Computed values

Crystal & Symmetry & System & Functional & Result \\
\hline
Ir₄FeRu₄ & I4/mmm & (110)-oriented surface, film thickness 11.3 Å & r2SCAN meta-GGA & average distance from each atom to its closest neighbor 2.591 Å; slab thickness between the outermost nuclei 9.340 Å; minimum interatomic distance 2.571 Å \\
CuPtLa₃ & C2/m & (010)-oriented surface, film thickness 8.1 Å & r2SCAN meta-GGA & average distance from each atom to its closest neighbor 2.768 Å; slab thickness between the outermost nuclei 6.298 Å; minimum interatomic distance 2.469 Å \\
Al₂Co₅Ti₃ & P4/mmm & (101)-oriented surface, film thickness 11.4 Å & DFT (PBEsol) & average distance from each atom to its closest neighbor 2.407 Å; slab thickness between the outermost nuclei 10.64 Å; minimum interatomic distance 2.284 Å \\
In₉Rh₂ & P2₁/c & (001)-oriented surface, film thickness 9.7 Å & r2SCAN meta-GGA & average distance from each atom to its closest neighbor 2.702 Å; slab thickness between the outermost nuclei 9.754 Å; minimum interatomic distance 2.616 Å \\
CrNb₄Si₃ & - & (101) film, thickness ~9 Å, V replacing the outermost Nb atoms & DFT (PBEsol) & average distance from each atom to its closest neighbor 2.469 Å; thickness t measured between outermost atomic centres 7.124 Å; distance from a substituent to the closest unsubstituted atom of the slab 2.444 Å \\
Al2C & P63/mmc & (10-10) surface, 13.5 Å film & r2SCAN meta-GGA & average distance from each atom to its closest neighbor 2.043 Å; slab thickness between the outermost nuclei 12.27 Å; minimum interatomic distance 1.966 Å \\
Janus SnSSe & P3m1 & sheet, 5 layers & r2SCAN+D3(BJ) & average distance from each atom to its closest neighbor 2.627 Å; thickness t measured between outermost atomic centres 27.45 Å; average interlayer spacing 6.101 Å \\
In₈Te₃Se₃S₂ & - & sheet & r2SCAN meta-GGA & average distance from each atom to its closest neighbor 2.647 Å; thickness t measured between outermost atomic centres 5.798 Å; cell parameter a 8.224 Å; unit-cell edge length b 14.18 Å; average distance from Se to its 3 nearest neighbors 2.659 Å; average distance from Te to its 3 nearest neighbors 2.829 Å \\
IrGe₄ & Ccce & (001)-oriented surface, film thickness 8.5 Å & r2SCAN meta-GGA & average distance from each atom to its closest neighbor 2.446 Å; slab thickness between the outermost nuclei 7.312 Å; minimum interatomic distance 2.372 Å \\
Ga2PAs & P21/m & (010) surface, 17.6 Å film & HSE06 hybrid DFT & average distance from each atom to its closest neighbor 2.344 Å; slab thickness between the outermost nuclei 16.29 Å; minimum interatomic distance 2.281 Å \\
Ta3O7F & Cmmm & (010) surface, 5.3 Å film & HSE06 hybrid DFT & average distance from each atom to its closest neighbor 1.916 Å; slab thickness between the outermost nuclei 5.157 Å; minimum interatomic distance 1.874 Å \\
CoTiP & Pnma & (010)-oriented surface, film thickness 3.5 Å & r2SCAN meta-GGA & average distance from each atom to its closest neighbor 2.275 Å; slab thickness between the outermost nuclei 2.248 Å; minimum interatomic distance 2.224 Å \\
VTi₂WC₄ & R3m & (112̄0)-oriented surface, film thickness 6.0 Å & r2SCAN meta-GGA & average distance from each atom to its closest neighbor 1.997 Å; slab thickness between the outermost nuclei 4.640 Å; minimum interatomic distance 1.892 Å \\
Ga₂BaGe₂ & I4/mmm & (100)-oriented surface, film thickness 8.9 Å & r2SCAN meta-GGA & average distance from each atom to its closest neighbor 2.714 Å; slab thickness between the outermost nuclei 6.833 Å; minimum interatomic distance 2.490 Å \\
TiTa2C2 & C2/c & (110) surface, 17.7 Å film & r2SCAN meta-GGA & average distance from each atom to its closest neighbor 2.102 Å; slab thickness between the outermost nuclei 16.39 Å; minimum interatomic distance 2.054 Å \\
Mo₄Nb₅ & I4/mmm & (110)-oriented surface, film thickness 13.6 Å & r2SCAN meta-GGA & average distance from each atom to its closest neighbor 2.733 Å; slab thickness between the outermost nuclei 11.29 Å; minimum interatomic distance 2.713 Å \\
NiAs-type scandium monotelluride & - & (112̄0)-oriented surface, film thickness 6.1 Å & r2SCAN meta-GGA & average distance from each atom to its closest neighbor 2.845 Å; slab thickness between the outermost nuclei 4.385 Å; minimum interatomic distance 2.802 Å \\
AuLaO₃ & P2₁/m & (100)-oriented surface, film thickness 7.6 Å & HSE06 hybrid DFT & average distance from each atom to its closest neighbor 2.052 Å; slab thickness between the outermost nuclei 6.076 Å; minimum interatomic distance 1.968 Å \\
Rb2CuAuCl2Br4 & I4/mmm & (100) surface, 14.8 Å film & r2SCAN meta-GGA & average distance from each atom to its closest neighbor 2.615 Å; slab thickness between the outermost nuclei 14.71 Å; minimum interatomic distance 2.128 Å \\
AlGa₃PAs₃ & P3m1 & (112̄0)-oriented surface, film thickness 5.9 Å & HSE06 hybrid DFT & average distance from each atom to its closest neighbor 2.398 Å; slab thickness between the outermost nuclei 4.444 Å; minimum interatomic distance 2.307 Å \\
Sn₂Pb₂SeTe₃ & C2/m & (100)-oriented surface, film thickness 7.3 Å & r2SCAN meta-GGA & average distance from each atom to its closest neighbor 2.995 Å; slab thickness between the outermost nuclei 6.837 Å; minimum interatomic distance 2.910 Å \\
NiInO₃ & Pnma & (100)-oriented surface, film thickness 10.6 Å & r2SCAN meta-GGA & average distance from each atom to its closest neighbor 1.947 Å; slab thickness between the outermost nuclei 9.688 Å; minimum interatomic distance 1.856 Å \\
Sn₇In₂ & P3̄1m & (101̄0)-oriented surface, film thickness 9.9 Å & DFT (PBEsol) & average distance from each atom to its closest neighbor 3.082 Å; slab thickness between the outermost nuclei 7.909 Å; minimum interatomic distance 3.030 Å \\
HfIrSn & F-43m & (110) surface, 6.7 Å film & r2SCAN meta-GGA & average distance from each atom to its closest neighbor 2.643 Å; slab thickness between the outermost nuclei 4.800 Å; minimum interatomic distance 2.573 Å \\